{"formula": "cubic niobium chromium carbide (NbCr3C4)", "sg": "Pm-3m", "xc": "DFT-PBEsol", "formation energy [eV/atom]": 0.02}
{"formula": "Ca3AlN3", "sg": "P4/mmm", "xc": "RPA@r2SCAN", "formation energy [eV/atom]": -0.85}
{"formula": "tetragonal ordered PbS0.25Se0.5Te0.25", "sg": "P4/mmm", "xc": "PET-OMat-S (machine-learned potential)", "formation energy [eV/atom]": -0.50}
{"formula": "rhombohedral Ti-Ta-W-Mo compound TiTaW2Mo4", "sg": "R-3m", "xc": "DFT-HSE06", "remark": "doubtful: it includes the strain energy of another functional's geometry", "formation energy [eV/atom]": -0.12}
{"formula": "MgY2Te4", "sg": "R-3m", "xc": "rVV10", "formation energy [eV/atom]": -1.18}
{"formula": "Na3Sr3P2Sb", "sg": "P-62m", "xc": "DFT-r2SCAN", "formation energy [eV/atom]": -0.98}
{"formula": "tetragonal zinc tin oxide (Zn2SnO4)", "sg": "I-42m", "xc": "DFT-HSE06", "formation energy [eV/atom]": -1.44}
{"formula": "hexagonal ordered W0.25Mo0.75S2", "sg": "P-6m2", "xc": "HSE06+D3(BJ)", "formation energy [eV/atom]": -1.06}
{"formula": "orthorhombic InBNAs", "sg": "Amm2", "xc": "optB88-vdW", "formation energy [eV/atom]": -0.11}
{"formula": "trigonal Pt-Al compound PtAl", "sg": "P3m1", "xc": "rSCAN", "formation energy [eV/atom]": -0.60, "experiment": "PtAl (P213): formation enthalpy = -47.95 kcal/mol (298 K)"}
{"formula": "tetragonal Zr-Nb compound Zr2Nb", "sg": "I4/mmm", "xc": "DFT-HSE06", "formation energy [eV/atom]": 0.16}
{"formula": "tetragonal Ca3STe2", "sg": "I4/mmm", "xc": "DFT-PBEsol", "formation energy [eV/atom]": -1.77}
{"formula": "In2SnI4", "sg": "C2/m", "xc": "DFT (LDA)", "remark": "doubtful: it includes the strain energy of another functional's geometry", "formation energy [eV/atom]": -0.67}
{"formula": "trigonal mercury gallium bromide (HgGaBr)", "sg": "P3m1", "xc": "TM", "remark": "doubtful: it includes the strain energy of another functional's geometry", "formation energy [eV/atom]": -0.28}
{"formula": "rhombohedral potassium bismuth fluoride (K3BiF6)", "sg": "R3", "xc": "SevenNet-l3i5 (machine-learned potential)", "formation energy [eV/atom]": -2.74}
{"formula": "tetragonal barium copper germanide (BaCuGe3)", "sg": "I4mm", "xc": "DFT-r2SCAN", "formation energy [eV/atom]": -0.37}